Computed values

* a-HfO<sub>2</sub> with an OH site density of 6.7 sites/nm², reaction C3H3N2* + H* → imidazole at a full inhibitor layer of imidazole (bound by imidazole + OH* → C3H3N2* + H2O; 3.3 per nm²), in-plane cell area 1.19 nm²: ωB97M-V//r²SCAN+rVV10 (remark: r2SCAN+rVV10 missed its lab check on layers' densities and losses; one patch of a glass that a learned potential made) reaction barrier 0.26 eV
* (110)-oriented W with a (2×1) superstructure of O in threefold hollows (one O per two surface W atoms), reaction HfCl4 → HfCl3* + Cl* at a full inhibitor layer of aniline (bound by aniline → C6H6N* + ½ H2; 3.5 per nm²), less one molecule per cell,, in-plane cell area 1.70 nm²: rev-vdW-DF2//r²SCAN+rVV10 (remark: not checked against measurements) energy change of reaction from isolated reactants to adsorbed products -1.12 eV